DFT results

1. Cs₂BaMgH₆ (cesium barium magnesium hydride) in Fm-3m, no. 225: DFT (r2SCAN) magnetic moment 0.00 Bohr magnetons per atom
2. intermetallic Rh₂Bi in P6₃/mmc, no. 194: r²SCAN+rVV10 G 34 GPa, E-modulus 95 GPa